| compound | system | theory | mean anion–cation relative displacement [Å] | effective charge of an anion over its travel [e] |
|---|---|---|---|---|
| zinc- and titanium-codoped wurtzite Al0.67Sc0.33N, with 8.33% and 8.33% of cation sites occupied, respectively | σ = 0, Al24Sc16Ti4Zn4N48 SQS (one configuration), homogeneous P reversal, wurtzite → h-BN-like → inverted wurtzite | r2SCAN+rVV10 | 0.974 | -3.07 |
| HfO2:(Sc,V) in the polar Pca2₁ phase, on 9.38% and 9.38% of cation sites respectively | stress-free, single Hf26Sc3V3O64 special quasirandom structure, collective polarization reversal through the Pbcm intermediate with oxygen crossing the cation planes | r2SCAN+rVV10 | 0.782 | -2.02 |
| wurtzite Al0.75Sc0.25N with Si on 6.25% of the cation sites and compensating vacancies on 2.08% of the cation sites | (0001) film at -2% biaxial strain, one quasi-random Al32Sc12Si3N48 cell, uniform polarization reversal through the layered hexagonal structure | r2SCAN+rVV10 | 1.179 | -2.94 |
| wurtzite AlN with B on 4.17% of the cation sites and La on 4.17% of the cation sites | stress-free, one quasi-random Al44B2La2N48 cell, uniform polarization reversal through the layered hexagonal structure | r2SCAN+rVV10 | 1.188 | -2.96 |
| polar orthorhombic Hf0.5Zr0.5O2 (space group Pca2₁) | (011) film, +2% biaxial strain, Hf16Zr16O64 SQS cell, homogeneous polarization switching via Pbcm with O crossing the cation planes | r2SCAN+rVV10 | 0.737 | -2.05 |
| polar orthorhombic (Pca21) HfO2 with Ca on 6.25% of the cation sites and compensating vacancies on 3.12% of the O sites | (001) film at +2% biaxial strain, one quasi-random Hf30Ca2O62 cell, uniform polarization reversal through the tetragonal structure | r2SCAN+rVV10 | 0.454 | -1.86 |
| Pca2₁ HfO2 with 6.25% Sc on cation sites, compensated by vacancies on 1.56% of O sites | (111) film, +3% biaxial strain, Hf30Sc2O63 SQS cell, homogeneous polarization switching via Pbcm with O crossing the cation planes | r2SCAN+rVV10 | 0.791 | -2.03 |
| HfO2:(Ca,W) in the polar Pca2₁ phase, on 6.25% and 6.25% of cation sites respectively | stress-free, single Hf28Ca2W2O64 special quasirandom structure, collective polarization reversal through the Pbcm intermediate with oxygen crossing the cation planes | r2SCAN+rVV10 | 0.698 | -2.03 |